DFT results

Calculations on the Nb_Mo+Cl_S complex, two substituents on neighbouring sites, in isolated free-standing monolayer 2H-MoS₂ with HSE06 hybrid DFT (remark: such sites, shapes and spins missed their lab check) yield a distance from the Nb atom to its nearest neighbour, S (charge 0) of 2.42 Å, a Bader charge of the Nb atom (charge 0) of 1.70 e, a distance from the Cl atom to its nearest neighbour, Mo (charge 0) of 2.46 Å, a Bader charge of the Cl atom (charge 0) of -0.54 e, a net spin moment (charge -1) of 1 μB and a distance from the Nb atom to its nearest neighbour, S (charge -1) of 2.43 Å.